Computed values

complex of hydrogen with silicon-site nitrogen close to where Si3N4 meets (001)-oriented Si, 2.1 Å into the Si from interface 1 / HISS (remark: one site in one model; shallow levels aren't counted; includes a wider rearrangement of the stack) / equilibrium charge state for any Fermi level position in the Si gap: 0.00 e
Si vacancy near the interface of HfO2/SiO2 on (110)-oriented Si, 0.8 Å into the Si from interface 1, the upper (110) face of Si against SiO2, at a site bonded to 1 O + 3 Si / HSE06 (remark: one site in one model; shallow levels aren't counted; includes a wider rearrangement of the stack) / equilibrium charge state for any Fermi level position in the Si gap: 0.00 e
O dangling bond (backed by one Si) with F in place of the O near the interface of SiO2 on Si(001) (model 2), 3.8 Å into the amorphous SiO2 from interface 2 / HSE06 (remark: one site in one model; shallow levels aren't counted) / equilibrium charge state for any Fermi level position in the Si gap: 0.00 e
O_i in the interfacial region of HfO2 on Si(001), 0.6 Å into the Si from interface 1, the upper (001) face of Si against HfO2, bonded to 2 Si at charge 0, bonded to 1 Hf + 1 Si at charge -2 / TASK (remark: one site in one model; shallow levels aren't counted) / equilibrium charge state for any Fermi level position in the Si gap: 0.00 e
C on Si's site near the interface of Si4O5N2 on Si(001), 3.5 Å into the Si from interface 1 / HSE06 (remark: one site in one model; shallow levels aren't counted) / equilibrium charge state for any Fermi level position in the Si gap: 0.00 e
Si on Al's site near the interface of Al2O3 on Si(001), 3.6 Å into the amorphous Al2O3 from interface 2, the lower (001) face of Si against Al2O3, at a site bonded to 4 O / r2SCAN (remark: one site in one model; shallow levels aren't counted; includes a wider rearrangement of the stack) / equilibrium charge state for any Fermi level position in the Si gap: 1 e
interstitial O near the interfaces of the ZrO2/SiO2/Si(001) structure, 0.2 Å into the amorphous SiO2 from interface 3, the second interface of SiO2 with ZrO2, bonded to 1 O + 2 Zr at charge 0, bonded to 2 Zr at charge -2 / TASK (remark: one site in one model; shallow levels aren't counted; the defect moves or rebonds away from this site; its depth differs with its charge) / equilibrium charge state for any Fermi level position in the Si gap: -2 e